Simulation summary

an O vacancy complexed with added hydrogen near the interface of a SiO2 film with its Si(001) substrate (0.3 Å into the Si from interface 1) was studied in DFT (r2SCAN) (remark: one site in one model; not checked against measurements), where its binding energy (positive if bound) relative to interstitial H 2.3 Å into the amorphous SiO2 (Fermi level at the VBM of Si) equals 0.72 eV and its binding energy (positive if bound) relative to interstitial H 2.3 Å into the amorphous SiO2 (Fermi level at mid-gap of Si) equals 0.58 eV.